Calculated properties

Crystal & Space group & Functional & Ga 4p orbital occupancy per atom & Band center ε_4p − E$_{F}$ of occupied Ga states [eV] & Al 3p orbital occupancy per atom & Band center ε_3p − E$_{F}$ of occupied Al states [eV] \\
\hline
ordered BaZn$_{3}$Ga$_{0.5}$Al$_{0.5}$ & C2/m & r2SCAN meta-GGA & 3.5 & -2.42 & 3.5 & -2.43 \\